First-principles data

one Mo adatom on surface-alloyed Cu(100) (top-layer atomic ratio Mo:Cu = 1:3) was studied in transition-state theory on RPBE with PBEsol's prefactor (remark: not checked against measurements; the added element's arrangement is assumed; the prefactor is assumed, and may be tenfold off), where its surface exchange rate per path for the adatom at 25 °C equals 8e+08 s⁻¹, its surface exchange rate per path for the adatom at 100 °C equals 4.8e+09 s⁻¹, its surface exchange rate per path for the adatom at 250 °C equals 3.8e+10 s⁻¹ and its surface exchange rate per path for the adatom at 400 °C equals 1.2e+11 s⁻¹.